Simulation summary

Q: What does r2SCAN+rVV10 give for the (101) surface of Ruddlesden-Popper Sr3Fe2O6 [I4/mmm] (3.7 Å film) (remark: not the ground state)?
A: The γ_surf is 1.0 J/m².

Task: estimate the MS1 result for a tin substitutional on thallium in Li3Tl [Fm-3m, #225] (1 in 8) (remark: doubtful: it includes the strain energy of another functional's geometry).
Answer: substitutional energy -0.4 eV

Task: estimate the WC result for the (101) surface of Zn2GeTe4 [I-42m] (16.0 Å film).
Answer: electron affinity 4.2 eV

Q: What does SevenNet-0 (machine-learned potential) give for CdSnAsP [I212121]?
A: The VRH shear modulus G is 15.54 GPa, the VRH Young's modulus is 42.27 GPa, the maximum phonon frequency at Γ (simulation cell) is 291.7 1/cm, the mixing enthalpy with respect to P-4m2 CdSnAs2 and P-4m2 CdSnP2 is -4.826 meV per atom, the Poisson's ratio (Hill) is 0.360 and the speed of sound (longitudinal, polycrystalline) is 3.746 km/s.